Simulation summary

At the TPSS level, the H_i (q = 0) defect in trigonal ordered Hf0.5Zr0.5SeTe in P3m1 (supercell size: 24 atoms) shows a density of states within about 0.4 eV of the Fermi energy of 0.261 states/eV per atom.
According to PBE+D3(BJ), the trigonal Ga2AlAs3(11-20) surface in P3m1 (10.1 Å slab) has an E_vac − E_VBM of 5.04 eV.
At the LDA level, a sheet of Bi4Se5Te in C2/m (1 layer) (remark: doubtful: it includes the strain energy of another functional's geometry) shows an E_f of -0.27 eV atom⁻¹.
According to PBE, hexagonal MgAu2Al in P63/mmc has a density of states within about 0.2 eV of the Fermi energy of 0.219 states/eV per atom.
At the PBE level, the Ge_Ga defect (site 2 of 4) in triclinic Ga2AlSb3 in P1 (1 in every 8 substituted) shows a substitution energy of 0.79 eV.
According to PBE, orthorhombic CdAlCrS4 in Imma has a longitudinal wave speed cL in a polycrystal of 5.720 km s⁻¹, a polycrystalline transverse sound velocity of 2.969 km s⁻¹ and a Debye temperature from elastic wave velocities of 366.2 K.
At the LDA level, the trigonal CoAgSb2(10-10) surface in P-3m1 (7.0 Å slab) shows an average nearest-neighbor distance ⟨dNN⟩ of 2.528 Å, a film thickness t from the outermost nuclear positions of 5.589 Å and a minimum interatomic distance of 2.483 Å.
At the LDA level, the (11-20) surface of wurtzite AlSb in P63mc (10.9 Å film) (remark: doubtful: it includes the strain energy of another functional's geometry) shows a specific surface energy of 0.66 J/m².
According to PBEsol, the trigonal Cs5RbCl6(10-10) surface in P-3m1 (12.6 Å slab) has an average nearest-neighbor distance ⟨dNN⟩ of 3.246 Å, a film thickness t from the outermost nuclear positions of 11.94 Å and a minimum interatomic distance of 3.088 Å.
At the PBE+D3(BJ) level, the tetragonal CsLiTeO4(100) surface in I-4 (15.1 Å slab) (remark: doubtful: it includes the strain energy of another functional's geometry) shows a specific surface energy of 0.36 J/m².
According to PBE, a thin (11-20)-oriented layer of Sr2NF (parent-cubic {110} orientation, thickness of about 8 Å, with replacement of the outermost fluorine by chlorine) has an average nearest-neighbor distance ⟨dNN⟩ of 2.495 Å, a thickness excluding van der Waals radii of 6.617 Å and a nearest-neighbor distance between a substituted site and the rest of the film of 3.106 Å.
At the MACE-MPA-0 (machine-learned potential) level, rhombohedral CuAg3O2 in R-3m shows a bulk elastic modulus of 64 GPa.